DFT results

compound, symmetry, system, method, remark, "overall reaction energy, normalised to the number of atoms removed [eV]"
In2O3 (bulk), Ia-3, etch reaction 1/2 In2O3(s) + 3 Htfac(g) → In(tfac)3(g) + 1.5 H2O(g) (tfac = trifluoroacetylacetonate), ωB97M-V//r2SCAN+rVV10, only r2SCAN+rVV10 has a lab check's verdict, -0.17
"α-AlF3(01-12), five-coordinated site", -, "reaction Al* + 3 F* + Al(CH3)3(g) → Al vacancy + AlF2(CH3)(g) + AlF(CH3)2(g) at a top Al atom (originally bonded to 5 F), simulation cell with a 1.92 nm² cross-section parallel to the surface", RPBE//r2SCAN+rVV10, r2SCAN+rVV10 missed its lab check on which materials etch, 2.81
bulk ZrF4, C2/c, etch reaction ZrF4(s) + 2 C2H6(g) → ZrF2(C2H5)2(g) + 2 HF(g), HSE06-D3(BJ)//r2SCAN+rVV10, only r2SCAN+rVV10 has a lab check's verdict, 7.08
LaF3(0001), -, "reaction La* + 3 F* + 2 SiI4(g) → La vacancy + LaFI2(g) + 2 SiFI3(g) at a top La atom (originally bonded to 9 F), simulation cell with a 1.33 nm² cross-section parallel to the surface", r2SCAN+rVV10, this method missed its lab check on which materials etch, 5.22
ZnF2(110) surface with one added formula unit of ZnF2, -, "reaction Zn* + 2 F* + 2 Hhfac(g) → Zn(hfac)2(g) + 2 HF(g) at the added Zn atom (originally bonded to 5 F), simulation cell with a 1.65 nm² cross-section parallel to the surface", ωB97M-V//r2SCAN+rVV10, r2SCAN+rVV10 missed its lab check on which materials etch; a structure isn't fully relaxed, 1.07
fluorinated monoclinic ZrO2(-111) surface at a F coverage of 18.0 nm⁻², -, "reaction Zr* + 4 F* + 3 CH4(g) → Zr vacancy + ZrF(CH3)3(g) + 3 HF(g) at a top Zr atom (originally bonded to already come out onto the surface, 6.4 Å from its site, and has 6 F), on a reconstructed surface, cell area 1.33 nm²", rev-vdW-DF2//r2SCAN+rVV10, "r2SCAN+rVV10 missed its lab check on which materials etch; the surface has many rebuilt forms, and lower ones may exist; the surface is metastable, as it has a lower form", 9.30
HfF4(100) surface with one added formula unit of HfF4, -, "reaction Hf* + 4 F* + HCOOH(g) → HfF3(HCOO)(g) + HF(g) at the added Hf atom (originally bonded to 6 F), simulation cell with a 1.52 nm² cross-section parallel to the surface", HSE06-D3(BJ)//r2SCAN+rVV10, r2SCAN+rVV10 missed its lab check on which materials etch, 1.89
YF3(010), -, "reaction Y* + 3 F* + 2 HCl(g) → Y vacancy + YFCl2(g) + 2 HF(g) at a top Y atom (originally bonded to 8 F), simulation cell with a 1.66 nm² cross-section parallel to the surface", RPBE//r2SCAN+rVV10, r2SCAN+rVV10 missed its lab check on which materials etch, 3.65
bulk ZnO, P63mc, etch reaction ZnO(s) + 2 Hacnac(g) → Zn(acnac)2(g) + H2O(g) (acnac = 4-iminopent-2-en-2-olate), HSE06-D3(BJ)//r2SCAN+rVV10, only r2SCAN+rVV10 has a lab check's verdict, 0.48
clean α-Al2O3(0001), -, "reaction Al* + 3 H(Me2amd)(g) → Al vacancy holding 3 H + Al(Me2amd)3(g) (Me2amd = N,N'-dimethylacetamidinate) at a top Al atom (originally bonded to 3 O), simulation cell with a 1.37 nm² cross-section parallel to the surface", RPBE//r2SCAN+rVV10, r2SCAN+rVV10 missed its lab check on which materials etch, -0.30
GaF3(01-12) surface with one added formula unit of GaF3, -, "reaction Ga* + 3 F* + 2 Hacac(g) → GaF(acac)2(g) + 2 HF(g) at the added Ga atom (originally bonded to 6 F), simulation cell with a 2.01 nm² cross-section parallel to the surface", HSE06-D3(BJ)//r2SCAN+rVV10, r2SCAN+rVV10 missed its lab check on which materials etch, 1.43
chlorinated (-111)-oriented slab of monoclinic HfO2 with 9.2 × 10¹⁴ chlorine atoms per cm², -, "reaction Hf* + 4 Cl* + 4 HNMe2(g) → Hf vacancy + Hf(NMe2)4(g) + 4 HCl(g) at a top Hf atom (originally bonded to 4 O and 3 Cl), simulation cell with a 1.31 nm² cross-section parallel to the surface", HSE06-D3(BJ)//r2SCAN+rVV10, r2SCAN+rVV10 missed its lab check on which materials etch; includes the strain of a crowded layer; may include a rearrangement of the surface, 5.89